{"formula": "intermetallic Na₂PtIn", "sg": "No. 216", "xc": "r2SCAN", "volume per atom [Å³/atom]": 20}
{"formula": "intermetallic LiCa₂Mg₃", "sg": "No. 166", "xc": "r2SCAN", "ΔH_f [eV per atom]": -0.1}